First-principles data

MgTaCu4 (F-43m, No. 216), +0.75% biaxial strain in the (001) plane by EAM (force field) -> volume per atom 15 Å3/atom